Simulation summary

According to PBE+U, Co2Nb2O9Sr [Cmc2_1, orthorhombic] has a calculated band gap on the k-point mesh, which may exceed the true gap (0 if below 0.1 eV) of 1.50 eV.
At the PBEsol0 level, HfO4Ti [I-4m2, tetragonal] (+2.4% biaxial strain in the (001) plane) shows a calculated E_g^dir of 4.670 eV.
According to DFT (PBE), Cd2MoO8W [P2, monoclinic] has a min. optical phonon freq. at Γ (imag. as negative) of 68.19 cm⁻¹.
At the optB86b-vdW level, Mo3ReS5Se3 [Pm, monoclinic] (+1.5% biaxial strain in the (001) plane, other dimensions held) shows a near-Fermi-level density of states (DOS, window half-width ≈ 0.4 eV) of 0.289 states/eV per atom.